DFT results

r²SCAN run on hexagonal gallium(III) sulfide finished: average Bader volume of Ga = 12.5 Å^3, average Bader volume of S = 28.3 Å^3
r²SCAN run on Ti₃Pd₄Sn (space group Pmma, no. 51) finished: average Bader volume of Ti = 10.8 Å^3, average Bader volume of Pd = 19.4 Å^3, average Bader volume of Sn = 18.3 Å^3
r2SCAN+rVV10 run on PtBr (space group R-3m) finished: average Bader volume of Pt = 17.5 Å^3, average Bader volume of Br = 26.5 Å^3
r²SCAN run on Mo₂AlB₂ (space group P4/mbm, no. 127) finished: average Bader volume of Mo = 14.5 Å^3, average Bader volume of Al = 4.6 Å^3, average Bader volume of B = 10.3 Å^3
r²SCAN run on L10 CoNi finished: average Bader volume of Co = 10.5 Å^3, average Bader volume of Ni = 10.8 Å^3
r²SCAN run on BaV₂O₄(SeO₃)₂·H₂O (space group P2₁/c, no. 14) finished: average Bader volume of Ba = 24.9 Å^3, average Bader volume of V = 6.8 Å^3, average Bader volume of H = 2.3 Å^3, average Bader volume of Se = 14.6 Å^3, average Bader volume of O = 15.7 Å^3
r²SCAN run on Sc2CuAs (space group P21/m) finished: average Bader volume of Sc = 11.9 Å^3, average Bader volume of Cu = 22.6 Å^3, average Bader volume of As = 26.7 Å^3
r²SCAN run on Nb₅Si₄ (space group P4₁2₁2, no. 92) finished: average Bader volume of Nb = 14.7 Å^3, average Bader volume of Si = 17.2 Å^3
r²SCAN run on rubidium hydrogen sulfate (RbHSO₄) (space group Pc, no. 7) finished: average Bader volume of Rb = 26.3 Å^3, average Bader volume of H = 1.4 Å^3, average Bader volume of S = 3.7 Å^3, average Bader volume of O = 17.6 Å^3
r²SCAN run on ZrRh₂Ir (space group P4/mmm, no. 123) finished: average Bader volume of Zr = 11.4 Å^3, average Bader volume of Rh = 15.8 Å^3, average Bader volume of Ir = 18.2 Å^3
r²SCAN run on Au₄InBi (space group F-43m, no. 216) finished: average Bader volume of Au = 20.1 Å^3, average Bader volume of In = 20.7 Å^3, average Bader volume of Bi = 24.4 Å^3
r2SCAN+rVV10 run on Rb₂SrSnBr₆ (space group P2₁/c, no. 14) finished: average Bader volume of Rb = 29.2 Å^3, average Bader volume of Sr = 19.3 Å^3, average Bader volume of Sn = 23.2 Å^3, average Bader volume of Br = 43.7 Å^3
r²SCAN run on TaFe (space group R-3m, no. 166) finished: average Bader volume of Ta = 16.0 Å^3, average Bader volume of Fe = 13.1 Å^3
r²SCAN run on Ni₃CoSe₂S₂ (space group Cmm2, no. 35) finished: average Bader volume of Ni = 12.3 Å^3, average Bader volume of Co = 10.4 Å^3, average Bader volume of Se = 24.6 Å^3, average Bader volume of S = 21.8 Å^3
r²SCAN run on HfTaCu₂Ge₄ (space group P4mm, no. 99) finished: average Bader volume of Hf = 13.8 Å^3, average Bader volume of Ta = 15.0 Å^3, average Bader volume of Cu = 12.3 Å^3, average Bader volume of Ge = 17.8 Å^3
r²SCAN run on K₂Cu₃MgF₁₂ (space group R-3m, no. 166) finished: average Bader volume of K = 23.7 Å^3, average Bader volume of Cu = 7.3 Å^3, average Bader volume of Mg = 4.4 Å^3, average Bader volume of F = 14.9 Å^3
r²SCAN run on scandium(III) sulfide (Sc₂S₃) (space group Pnma, no. 62) finished: average Bader volume of Sc = 10.3 Å^3, average Bader volume of S = 26.3 Å^3
r2SCAN+rVV10 run on Hg₂CdTe₂S (space group Cmc2₁, no. 36) finished: average Bader volume of Hg = 28.3 Å^3, average Bader volume of Cd = 22.8 Å^3, average Bader volume of Te = 39.7 Å^3, average Bader volume of S = 28.6 Å^3
r2SCAN+rVV10 run on LaSnBi3 (space group Pbcm) finished: average Bader volume of La = 24.2 Å^3, average Bader volume of Sn = 28.5 Å^3, average Bader volume of Bi = 34.8 Å^3
r²SCAN run on CaNiCu2 (space group R-3m) finished: average Bader volume of Ca = 14.8 Å^3, average Bader volume of Ni = 18.7 Å^3, average Bader volume of Cu = 18.1 Å^3
r²SCAN run on chalcopyrite zinc tin nitride finished: average Bader volume of Zn = 11.1 Å^3, average Bader volume of Sn = 13.9 Å^3, average Bader volume of N = 14.4 Å^3
r²SCAN run on Hf₄SnC₂Te (space group P-6m2, no. 187) finished: average Bader volume of Hf = 13.6 Å^3, average Bader volume of Sn = 28.8 Å^3, average Bader volume of C = 14.9 Å^3, average Bader volume of Te = 27.0 Å^3
r2SCAN+rVV10 run on Cs₂BeP₂Se₆ (space group C2/c, no. 15) finished: average Bader volume of Cs = 37.5 Å^3, average Bader volume of Be = 2.5 Å^3, average Bader volume of P = 14.7 Å^3, average Bader volume of Se = 35.2 Å^3
r2SCAN+rVV10 run on AgTe₃ (space group I4/mmm, no. 139) finished: average Bader volume of Ag = 21.5 Å^3, average Bader volume of Te = 30.5 Å^3
r2SCAN+U run on CaTi₃(BO₃)₄ (space group C2, no. 5) finished: average Bader volume of Ca = 12.1 Å^3, average Bader volume of Ti = 7.8 Å^3, average Bader volume of B = 1.5 Å^3, average Bader volume of O = 13.7 Å^3
r²SCAN run on RbZn₂In₂F₇ (space group R32, no. 155) finished: average Bader volume of Rb = 28.6 Å^3, average Bader volume of Zn = 11.8 Å^3, average Bader volume of In = 31.2 Å^3, average Bader volume of F = 17.2 Å^3
r²SCAN run on Mg2Au5Al (space group Pbam) finished: average Bader volume of Mg = 5.5 Å^3, average Bader volume of Au = 23.7 Å^3, average Bader volume of Al = 6.7 Å^3
r²SCAN run on Ca3Pd2Zn3 (space group Cmcm) finished: average Bader volume of Ca = 15.1 Å^3, average Bader volume of Pd = 28.3 Å^3, average Bader volume of Zn = 23.7 Å^3
r2SCAN+rVV10 run on Tl2Pb2Te3 (space group C2/m) finished: average Bader volume of Tl = 33.5 Å^3, average Bader volume of Pb = 30.1 Å^3, average Bader volume of Te = 39.9 Å^3
r2SCAN+U run on Zn₂NiV₃O₈ (space group C2, no. 5) finished: average Bader volume of Zn = 10.6 Å^3, average Bader volume of Ni = 8.6 Å^3, average Bader volume of V = 7.4 Å^3, average Bader volume of O = 11.8 Å^3
r²SCAN run on Ba₃In₈Al₃ (space group C2/m, no. 12) finished: average Bader volume of Ba = 27.9 Å^3, average Bader volume of In = 30.2 Å^3, average Bader volume of Al = 23.3 Å^3
r2SCAN+rVV10 run on In4Bi3 (space group R-3) finished: average Bader volume of In = 26.4 Å^3, average Bader volume of Bi = 33.9 Å^3